Calculated properties

A surface Y atom (bonded to 5 O, and to N of the adsorbate; 1.1 Å below the adsorbate-free surface's top heavy atom) beside the adsorbed product of the step OH* + aniline → NHPh* + H2O on hydroxylated bixbyite Y2O3(111), with 3.1 bridging OH per nm² (coverage 0.52 per nm²) was studied in PBEsol ΔSCF on r²SCAN+rVV10 geometries (remark: its lab check passed, but had no case like this; the product may have lower forms; less sure for a transition metal in a compound), where its Y 3d5/2 core-level shift with respect to the substrate line equals 0.30 eV.
Within RPBE ΔSCF on r²SCAN+rVV10 geometries, a Y atom (bonded to 15 C) of gaseous tris(ethylcyclopentadienyl)yttrium (Y(EtCp)3) (in the isolated-molecule limit) (remark: its lab check passed, but lacked some of these elements; less sure for a transition metal in a compound) is found to have a core-level Y 3d5/2 binding-energy shift (relative to Y bonded to 15 C in gaseous YCp3) of -0.35 eV.